First-principles data

| formula | symmetry | method | remark | maximum zone-center phonon frequency (no LO-TO splitting) [cm^-1] |
|---|---|---|---|---|
| Rb2PbSe2O8 | No. 166 | MACE-MPA-0 (machine-learned potential) | without LO-TO splitting | 833 |